{"compound": "adsorbate-free Cu (111) facet", "system": "surface Cu atom (bonded to 9 Cu, and to O of the adsorbate; 0.1 Å above the adsorbate-free surface's top heavy atom) beside intact adsorbed SiPh(OMe)3, coverage 0.67 per nm²", "method": "r²SCAN ΔSCF on r²SCAN+rVV10 geometries", "remark": "its lab check passed, but had no case like this", "binding energy of the Cu 2p3/2 photoemission line (zero at the Fermi level, calibrated using one measured line) [eV]": 932.52, "Cu 2p3/2 BE shift from the substrate signal [eV]": -0.28, "Cu 2p3/2 initial-state shift vs. the substrate line [eV]": -0.38, "Cu 2p3/2 XPS shift due to final-state effects, measured from the substrate's own peak [eV]": 0.10}